## encounter complex in the gas-phase protolytic reaction of W(CH₃O)₃Cl₂ with CH₃OH yielding W(CH₃O)₄Cl and HCl, doublet
ωB97X-D3(BJ) results
S_rel (298 K, 1 bar, separated reactants as zero): -169.8 J/(mol K)
Hirshfeld charge of the first reactant fragment: -0.21 e
excess of spin-up over spin-down electrons on the first reactant's atoms: 0.98

## Ti-doped polar orthorhombic HfO₂ (Pca2₁) with Ti on 6.25% of cation sites, (001) film at +1% biaxial strain, one quasi-random Hf30Ti2O64 cell, uniform polarization reversal with oxygen crossing the cation planes, through Pbcm
HSE06 on r2SCAN+rVV10 geometries results
remark: not checked against measurements
transition-state energy for polarization switching, relative to the initial polar state: 193.3 meV per formula unit

## aqueous Si-Cl bond hydrolysis in the halogen-etched Si model cluster Si(SiH₃)₃-Cl, 4 further explicit waters, in pure water, associative path
LC-ωPBE-D3(BJ)/SMD//B3LYP-D4 results
remark: this method missed its lab check
Δ‡G at 25 °C (greatest increase from the reactants or any preceding local minimum): 31.6 kJ/mol
lg(k/s⁻¹) per bond from Eyring theory in pure H2O at 25 °C: 7.3

## α-cristobalite SiO₂(101) surface with 4.9 single silanol groups per nm², band of the Si-O stretch of OH bonded to Si (mixed with the bend of OH bonded to Ge; motion of the slab's own bonds; 4 modes per cell) at the reacting site before the step Ge-O-H* + Hf(NMe2)4 → Ge-O-Hf(NMe2)3* + HNMe2 (earlier: GeCl4 binds at O-H and loses Cl as HCl, then H2O replaces the grafted group's Cl with OH, releasing HCl (three times)), 1.6 nm² cell
rev-vdW-DF2 results
mean internuclear distance r of the bonds taking part in the stretch: 1.641 Å

## Ta (Im-3m, no. 229), zirconium replacing tantalum at the 71-degree mixed (1/2)⟨111⟩ dislocation, Burgers vector 1/2⟨111⟩, line along ⟨111⟩, glide plane (110), one defect per 8.5 Å of line
GGA-PBEsol results
d_NN(Zr) in the bulk: 2.88 Å
net charge on the zirconium atom from Löwdin population analysis, in the bulk: -0.04 e

## ferroelectric orthorhombic (Pca2_1) Hf₀.₅Zr₀.₅O₂(001) sandwiched between RuAl(110) electrodes under short-circuit conditions, 8 cation planes thick, ordered alloy, CsCl-type RuAl strained to fit the film, abrupt single-domain model, polarization counted from cubic fluorite, with 1/2 N added for each outermost cation at its top interface, at the bottom electrode
r2SCAN+rVV10 results
remark: this method missed its lab check; includes any change in the interface's bonding
ΔΦ_B for electrons (P away from electrode − P toward electrode): -0.07 eV
effective screening length λ_eff: -0.006 Å

## bare RuAl(110), ordered monolayer of the alcohol C18H38O (R-OH → RO* + ½ H2, R = octadecyl), 5.32 molecules per nm², 2 per cell
optB88-vdW on rev-vdW-DF2 geometries results
remark: this kind of calculation missed its lab check; r2SCAN+rVV10's magnetism here may be an artefact; such changes were mostly too negative; noisy by about 0.05 eV
ΔWF upon coating: -2.18 eV

## an isolated pair of neutral Tc and Os atoms, lowest electronic state found, head-on collision, by centre-of-mass energy
scalar-relativistic CCSD(T) results
remark: not checked against measurements; lacks spin-orbit coupling, which matters here; less sure, as one determinant describes the pair poorly
distance of closest approach at 1 eV: 1.700 Å
distance of closest approach at 3 eV: 1.647 Å

## bare non-crystalline Al₂O₃, Ti atom (bonded to 4 Cl, and to 2 O of the surface) of intact adsorbed TiCl4, coverage 0.90 per nm²
r2SCAN on r2SCAN+rVV10 geometries results
remark: one small patch, and a learned potential made the glass; at best metastable, as a reacted form is lower; less sure, as electrons probably drifted into a level that the hole pulls down
final-state Bader charge of Ti, including the core-hole charge: 1.83 e
number of electrons gained by the adsorbate on core-hole formation from Bader analysis, which overestimates the charge transfer: 0.51

## Si0.5Ge0.5(100)-(2×1), with one F on each dimer atom, etch step F2(g) → F (on a further Ge) + F (on its neighbour Si and the site's own Ge), with the surface's Si-Ge (the named bond) parted (the first reaction of F2 near the Ge-Si back bond of (*Si)2(*SiF)GeF), near the site: one Si atom starts bonded to Si at 2.35, Ge at 2.39, Ge at 2.40, Ge at 2.40 Å, 1.22 nm² cell
rev-vdW-DF2//r2SCAN+rVV10 results
remark: r2SCAN+rVV10 missed its lab check on barriers; another bond may react more easily; one random arrangement of the alloy
activation energy from the adsorbed state: 0.02 eV
apparent activation barrier relative to the separated reactants: -0.17 eV
backward reaction barrier: 4.69 eV
maximum energy climb along the reaction path, from any state to a later one: 0.02 eV

## O dangling bond (backed by one Si) with added CH3 near the interface of SiO2 on Si(001) (model 2), 3.8 Å into the amorphous SiO2 from interface 2
HISS results
remark: one site in one model; its depth differs with its charge; the site was built around H, so may be tight; a lower structure may be missing; not checked against measurements
E_b (positive = bound) vs. free CH₃ radical, E_F = E_VBM of Si: 3.42 eV
CH₃ binding energy vs. the free radical, positive when bound, E_F at Si mid-gap: 2.72 eV
binding energy (positive if bound) relative to a free CH₃ radical, Fermi level at the CBM of Si: 2.01 eV

## gaseous RhMe(CO)3, name: tricarbonyl(methyl)rhodium
binary-encounter-Bethe (BEB) theory on G0W0 levels//ωB97X-D3(BJ) results
remark: not checked against measurements
total electron ionization cross section at 70 eV: 18.6 Å²
total electron ionization cross section at 100 eV: 18.6 Å²
total electron ionization cross section at 200 eV: 15.4 Å²
total electron ionization cross section at 500 eV: 9.45 Å²
total electron ionization cross section at 1000 eV: 5.83 Å²